Computed values

We ran r2SCAN on NbAl4 [I4/m] and found that its density of states within about 0.2 eV of the Fermi level is 0.496 states/eV per atom.
When Zr2Sn2S5Se3 [P3m1] (at 8 GPa) is calculated with r²SCAN+rVV10, the calculated band gap is 0.4 eV.